Nd4N2Se3 (space group #15), at T = 600 K | r²SCAN | phonon thermal conductivity in the a direction inside one 100 nm grain 0.85 W/m·K | intragranular κ_lat along the b axis (grain size 100 nm) 1.0 W/m·K | lattice contribution to the thermal conductivity along c within one grain of size 100 nm 0.99 W/m·K
RbAuS (space group Cmcm), at 300 K | r2SCAN+rVV10 | phonon thermal conductivity in the a direction inside one 100 nm grain 1.5 W/m·K | intragranular κ_lat along the b axis (grain size 100 nm) 0.68 W/m·K | lattice contribution to the thermal conductivity along c within one grain of size 100 nm 1.2 W/m·K
ULi6O6 (space group #166), at T = 600 K | r²SCAN | phonon thermal conductivity in the a direction inside one 100 nm grain 3.9 W/m·K | intragranular κ_lat along the b axis (grain size 100 nm) 3.9 W/m·K | lattice contribution to the thermal conductivity along c within one grain of size 100 nm 3.7 W/m·K
VLa3PbO8 (space group #63), at T = 300 K | r²SCAN | phonon thermal conductivity in the a direction inside one 100 nm grain 2.4 W/m·K | intragranular κ_lat along the b axis (grain size 100 nm) 0.97 W/m·K | lattice contribution to the thermal conductivity along c within one grain of size 100 nm 2.2 W/m·K
VCr2S4 (space group #12), at T = 300 K | r²SCAN | phonon thermal conductivity in the a direction inside one 100 nm grain 6.2 W/m·K | intragranular κ_lat along the b axis (grain size 100 nm) 10 W/m·K | lattice contribution to the thermal conductivity along c within one grain of size 100 nm 7.8 W/m·K
AlYBa2O5 (space group #14), at T = 300 K | r²SCAN | phonon thermal conductivity in the a direction inside one 100 nm grain 1.5 W/m·K | intragranular κ_lat along the b axis (grain size 100 nm) 1.8 W/m·K | lattice contribution to the thermal conductivity along c within one grain of size 100 nm 1.4 W/m·K
CrGeSbO6 (space group #102), at T = 600 K | r2SCAN+U | phonon thermal conductivity in the a direction inside one 100 nm grain 9.0 W/m·K | intragranular κ_lat along the b axis (grain size 100 nm) 9.0 W/m·K | lattice contribution to the thermal conductivity along c within one grain of size 100 nm 9.8 W/m·K
TiZrBa2N4 (space group #99), at T = 600 K | r²SCAN | phonon thermal conductivity in the a direction inside one 100 nm grain 2.8 W/m·K | intragranular κ_lat along the b axis (grain size 100 nm) 2.8 W/m·K | lattice contribution to the thermal conductivity along c within one grain of size 100 nm 1.7 W/m·K